Simulation summary

Crystal	Method	Remark	Forward barrier Ea,fwd, referenced to the adsorbed reactant [eV]
SiHCl(a) → SiH(a) + Cl(a) on the Mo(110) facet	optB88-vdW//rev-vdW-DF2	the same calculation in rev-vdW-DF2 missed its lab check; the barrier may be far too high, as the path may not begin at the reactant's lowest pose	0.35
the reaction CH2C(C)C(C)CHCHCC* → CH2C(C)C(C)CHCHC* + C* on Ru(0001)	r2SCAN+rVV10//rev-vdW-DF2	the same calculation in rev-vdW-DF2 missed its lab check	0.99